Calculated properties

Compound & Space group & Method & Result \\
\hline
Y4Ir3Ga intermetallic & Pmm2 & r2SCAN & average net Bader charge per Y atom 1.65 e; average net Bader charge per Ir atom -1.91 e; average net Bader charge per Ga atom -0.88 e \\
GdAu2O4 & C2/c & r2SCAN & average net Bader charge per Gd atom 2.23 e; average net Bader charge per Au atom 0.97 e; average net Bader charge per O atom -1.04 e \\
potassium uranium telluride K3UTe4 & P2/c & r2SCAN+rVV10 & average net Bader charge per K atom 0.79 e; average net Bader charge per U atom 1.78 e; average net Bader charge per Te atom -1.04 e \\
LaPd2Zn9 intermetallic & I41/amd & r2SCAN & average net Bader charge per La atom 1.49 e; average net Bader charge per Pd atom -0.83 e; average net Bader charge per Zn atom 0.02 e \\
C14H13Cl2NO4 & P-1 & r2SCAN+rVV10 & average net Bader charge per C atom 0.30 e; average net Bader charge per H atom 0.16 e; average net Bader charge per O atom -1.17 e; average net Bader charge per N atom -1.02 e; average net Bader charge per Cl atom -0.24 e \\
Ba2PrSbO6 & Fm-3m & r2SCAN & average net Bader charge per Ba atom 1.59 e; average net Bader charge per Pr atom 2.18 e; average net Bader charge per Sb atom 3.05 e; average net Bader charge per O atom -1.40 e \\
MnFe3Ir12 intermetallic & P4/mmm & r2SCAN & average net Bader charge per Mn atom 1.03 e; average net Bader charge per Fe atom 0.92 e; average net Bader charge per Ir atom -0.32 e \\
barium gallium germanide Ba2Ga3Ge & Fmmm & r2SCAN & average net Bader charge per Ba atom 1.23 e; average net Bader charge per Ga atom -0.49 e; average net Bader charge per Ge atom -1.00 e \\
Sr3LaMn2W2O12 & P21 & r2SCAN+U & average net Bader charge per Sr atom 1.63 e; average net Bader charge per La atom 2.16 e; average net Bader charge per Mn atom 1.56 e; average net Bader charge per W atom 2.99 e; average net Bader charge per O atom -1.34 e \\
RbBS2 & R-3c & r2SCAN+rVV10 & average net Bader charge per Rb atom 0.83 e; average net Bader charge per B atom 1.77 e; average net Bader charge per S atom -1.30 e \\
Nb2Au intermetallic & I4/mmm & r2SCAN & average net Bader charge per Nb atom 0.47 e; average net Bader charge per Au atom -0.93 e \\
PdCuSn2 intermetallic & P21/m & r2SCAN & average net Bader charge per Pd atom -0.75 e; average net Bader charge per Cu atom -0.13 e; average net Bader charge per Sn atom 0.44 e \\
calcium iridium palladium silicide Ca2Ir3PdSi4 & P-4m2 & r2SCAN & average net Bader charge per Ca atom 1.42 e; average net Bader charge per Ir atom -2.00 e; average net Bader charge per Pd atom -0.70 e; average net Bader charge per Si atom 0.97 e \\
ordered ScIn0.2Al0.8 & P4/mmm & r2SCAN & average net Bader charge per Sc atom 1.28 e; average net Bader charge per In atom -1.23 e; average net Bader charge per Al atom -1.30 e \\
ordered Mg0.5Cd0.5Te & Pm & r2SCAN+rVV10 & average net Bader charge per Mg atom 1.61 e; average net Bader charge per Cd atom 0.56 e; average net Bader charge per Te atom -1.08 e \\
Fr2NaInBi2 intermetallic & Ibam & r2SCAN+rVV10 & average net Bader charge per Fr atom 0.66 e; average net Bader charge per Na atom 0.79 e; average net Bader charge per In atom 0.31 e; average net Bader charge per Bi atom -1.21 e \\